{"compound": "baddeleyite-type HfO₂", "system": "(Sr_Hf–V_O) defect complex, 3-coordinate O site, mean O–Hf bond length 2.08 Å, spin-only moments 0 μB (charge +2) and 1 μB (charge +1), charge +1 in a higher-lying local minimum", "method": "DD-r²SCAN + one-dimensional multiphonon theory with HSE06 coupling", "remark": "one charge is never the lowest (negative U); from an extrapolated curve; other routes probably dominate; such values missed their lab check badly, and real capture can be far faster", "σ_n(T = 300 K) for direct multiphonon capture of an electron at a defect of charge +2 [cm²]": 6.6e-17}
{"compound": "4H-SiC", "space_group": "P63mc", "system": "O on C's site next to a vacancy of C, on the hexagonal site of C and the quasi-cubic site of C, net spin 0 μB at charge +2 and 1 μB at charge +1", "method": "HISS + one-dimensional multiphonon theory with HSE06 coupling", "remark": "from an extrapolated curve; other routes probably dominate; such values missed their lab check badly, and real capture can be far faster", "σ_n(T = 300 K) for direct multiphonon capture of an electron at a defect of charge +2 [cm²]": 1.2e-22}
{"compound": "monoclinic ZnGaInO₄", "space_group": "No. 10", "system": "(Si_Ga–V_Ga) defect complex, cation-ordered structure, total magnetic moment 1 μB for q = +1 and 0 μB for q = 0", "method": "r²SCAN + one-dimensional multiphonon theory with HSE06 coupling", "remark": "one charge is never the lowest (negative U); the spin is unsure; such values missed their lab check badly, and real capture can be far faster", "direct NMP hole capture cross section, 300 K, charge state 0 [cm²]": 6e-15}
{"compound": "β-Ga₂O₃", "system": "(Ti_Ga–V_O) defect complex, Ga site with 6 O neighbours at a mean 2.00 Å and O site with 3 Ga neighbours at a mean 1.87 Å, magnetic moment 1 μ_B at q = +2 and 0 μ_B at q = +1, metastable configuration at q = +2", "method": "HSE06 + one-dimensional multiphonon theory", "remark": "one charge is never the lowest (negative U); the pair isn't bound at some charges; from an extrapolated curve; other routes probably dominate; such values missed their lab check badly, and real capture can be far faster", "σ_n(T = 300 K) for direct multiphonon capture of an electron at a defect of charge +2 [cm²]": 1.8e-15, "σ_n(T = 150 K) for direct multiphonon capture of an electron at a defect of charge +2 [cm²]": 4.7e-16, "σ_n(T = 450 K) for direct multiphonon capture of an electron at a defect of charge +2 [cm²]": 5.7e-15, "electron trapping coefficient at 300 K via direct multiphonon emission, trap charge state +2 prior to capture [cm³/s]": 4.1e-08, "local Arrhenius activation energy of the electron-capture cross-section σ_n at about 300 K, trap charge +2 before capture [eV]": 0.07}
{"compound": "wurtzite GaN", "space_group": "No. 186", "system": "(Be_Ga–V_Ga) defect complex, overall spin moment 1 μB when the defect charge is +1, 0 μB when it is 0, metastable arrangement when it is 0", "method": "DD-r²SCAN + one-dimensional multiphonon theory with HSE06 coupling", "remark": "the same atoms are lower as another defect; from an extrapolated curve; such values missed their lab check badly, and real capture can be far faster", "direct NMP hole capture cross section, 300 K, charge state 0 [cm²]": 2.7e-20}
{"compound": "β-Si3N4", "space_group": "P63/m", "system": "B on Si's site next to a vacancy of N, on the N site with 3 Si neighbours at a mean 1.73 Å, net spin 1 μB at charge +1 and 0 μB at charge 0", "method": "r²SCAN + one-dimensional multiphonon theory with HSE06 coupling", "remark": "one charge is never the lowest (negative U); from an extrapolated curve; such values missed their lab check badly, and real capture can be far faster", "direct NMP hole capture cross section, 300 K, charge state 0 [cm²]": 4.8e-20}
{"compound": "α-Al2O3", "space_group": "R-3c", "system": "Pt on Al's site, net spin 1 μB at charge +2 and 0 μB at charge +1", "method": "DD-r²SCAN + one-dimensional multiphonon theory with HSE06 coupling", "remark": "such values missed their lab check badly, and real capture can be far faster", "direct NMP hole capture cross section, 300 K, charge state +1 [cm²]": 1.5e-17}